Within TASK, an O monovacancy close to the am-SiO2/beta-Ga2O3(-201) heterointerface (distance to interface 2 = 3.1 Å, in a-SiO2, Si coordination number 2) (remark: one site in one model; includes a wider rearrangement of the stack; its rebonding leaves an atom further out short of a bond; not converged with the cell's size; the same calculation in HSE06 missed its lab check) is found to have a (+2/0) charge-state transition level above the valence-band edge of β-Ga2O3 of 3.08 eV.
W on Ga's site with added H near the interface of amorphous Al2O3 on β-Ga2O3(-201) (2.3 Å inside β-phase Ga2O3 from interface #1) was studied in HISS (remark: one site in one model; a metastable level in HSE06; the passivant doesn't stay bonded at the defect; its depth differs with its charge; not checked against measurements), where its (+2/+1) charge-state transition level above the valence-band edge of β-Ga2O3 equals 4.93 eV and its (+1/0) charge-state transition level above the valence-band edge of β-Ga2O3 equals 5.18 eV.